Simulation summary

Formula & Space group & Case & Theory & Remark & Result & lab value \\
\hline
Sc3GeS2(001) surface & Immm & thickness t = 22.3 Å & TASK & - & electronic DOS in a window of about ±0.2 eV centered on the Fermi energy 0.285 states/eV per atom & - \\
CaMgGa3 intermetallic & I-4m2 & - & r2SCAN+D4 & - & electronic DOS in a window of about ±0.2 eV centered on the Fermi energy 0.217 states/eV per atom & - \\
vanadium tungsten silicide VWSi4 & P4/mmm & (110) facet, thickness t = 9.0 Å & r2SCAN meta-GGA & - & electronic DOS in a window of about ±0.2 eV centered on the Fermi energy 0.682 states/eV per atom & - \\
Sc4Pd2NiZn intermetallic & R-3m & - & DFT (PBEsol) & - & electronic DOS in a window of about ±0.2 eV centered on the Fermi energy 0.765 states/eV per atom; G_Hill 34.70 GPa; E_Hill 94.32 GPa; c11 165.5 GPa; c12 89.59 GPa; c13 79.75 GPa & - \\
Ba5Zn4Ga intermetallic & P4/mmm & - & DFT (PBEsol) & - & electronic DOS in a window of about ±0.2 eV centered on the Fermi energy 0.705 states/eV per atom & - \\
BaPdIn intermetallic & C2/m & - & DFT (PBEsol) & - & electronic DOS in a window of about ±0.2 eV centered on the Fermi energy 0.652 states/eV per atom; G_Hill 15.31 GPa; E_Hill 40.11 GPa; ν (Hill average) 0.310; longitudinal wave velocity of the polycrystalline aggregate 2.793 km s⁻¹; shear sound speed (polycrystalline) 1.465 km s⁻¹ & - \\
TaNb2Mo3 & Pmma & (001) surface, 9.6 Å film & HSE06 hybrid DFT & - & electronic DOS in a window of about ±0.2 eV centered on the Fermi energy 0.898 states/eV per atom & - \\
ErRu2Si2 & I4/mmm & - & r2SCAN+SOC & - & electronic DOS in a window of about ±0.2 eV centered on the Fermi energy 0.906 states/eV per atom; maximum local spin moment 2.768 μB; max. abs. orbital moment on a single atom 1.055 μB & ordered moment 6.6 μB (for Er) \\
titanium silicide Ti2Si & I4/mcm & (100) facet, thickness t = 9.1 Å & HSE12s & - & electronic DOS in a window of about ±0.2 eV centered on the Fermi energy 0.544 states/eV per atom & - \\
HfIr2Zn intermetallic & Fm-3m & - & r2SCAN meta-GGA & - & electronic DOS in a window of about ±0.2 eV centered on the Fermi energy 0.096 states/eV per atom & - \\
RuNi2Cu2 & R-3m & (10-11) surface, 8.8 Å film & HSE06 hybrid DFT & - & electronic DOS in a window of about ±0.2 eV centered on the Fermi energy 0.552 states/eV per atom & - \\
purple gold & - & (311)-oriented film, approximately 13 Å thick, with Ga on the outermost Al sites & mBEEF & - & electronic DOS in a window of about ±0.2 eV centered on the Fermi energy 0.427 states/eV per atom & - \\
HoTlS2 & R-3m & - & OFR2 & not the ground state & electronic DOS in a window of about ±0.2 eV centered on the Fermi energy 0.818 states/eV per atom; average Fermi velocity 0.473 10⁵ m/s; near-E_F spin polarization -97.37 %; maximum local spin moment 3.773 μB & - \\
Y3Ru2Ni intermetallic & P4/mmm & (101) facet, thickness t = 9.6 Å & DFT-LDA & - & electronic DOS in a window of about ±0.2 eV centered on the Fermi energy 0.729 states/eV per atom & - \\
Sc2SbTe(110) surface & P4/mmm & thickness t = 14.5 Å & BEEF-vdW & - & electronic DOS in a window of about ±0.2 eV centered on the Fermi energy 0.569 states/eV per atom & - \\
VGeSb & - & (100) film, about 7 Å thick (on the ordered crystal's own axes), with Ta for the outermost V & HSE06 hybrid DFT & - & electronic DOS in a window of about ±0.2 eV centered on the Fermi energy 0.576 states/eV per atom & - \\
ScHfIr2 intermetallic & I4/mmm & - & BEEF-vdW & - & electronic DOS in a window of about ±0.2 eV centered on the Fermi energy 0.487 states/eV per atom; average Fermi velocity 5.371 10⁵ m/s & - \\
lanthanum nickel germanide LaNiGe & P4/nmm & (100) facet, thickness t = 4.2 Å & DFT (PBEsol) & - & electronic DOS in a window of about ±0.2 eV centered on the Fermi energy 1.121 states/eV per atom & - \\
Ru2PtGa3 intermetallic & - & (010)-oriented film, around 13 Å thick, {110} surface in the parent cubic setting, substitutional Fe on the outermost Ru sites & DFT (PBEsol) & doubtful & electronic DOS in a window of about ±0.2 eV centered on the Fermi energy 0.606 states/eV per atom & - \\
TiTa2NbMo4 & R-3m & (11-20) surface, 11.3 Å film & r2SCAN+SOC & - & electronic DOS in a window of about ±0.2 eV centered on the Fermi energy 0.882 states/eV per atom & - \\
Mg4PdAl intermetallic & I422 & (100) facet, thickness t = 6.7 Å & r2SCAN meta-GGA & doubtful & electronic DOS in a window of about ±0.2 eV centered on the Fermi energy 0.409 states/eV per atom & - \\
Sr2AuCu intermetallic & P21/m & (010) facet, thickness t = 8.9 Å & DFT (PBEsol) & - & electronic DOS in a window of about ±0.2 eV centered on the Fermi energy 0.499 states/eV per atom & - \\
hafnium zirconium niobium nitride Hf2ZrNbN4 & P-6m2 & (11-20) facet, thickness t = 7.7 Å & MGGAC & - & electronic DOS in a window of about ±0.2 eV centered on the Fermi energy 0.365 states/eV per atom & - \\
Hf3Cu intermetallic & P4/mmm & (110) facet, thickness t = 6.6 Å & rev-vdW-DF2 & - & electronic DOS in a window of about ±0.2 eV centered on the Fermi energy 1.438 states/eV per atom & - \\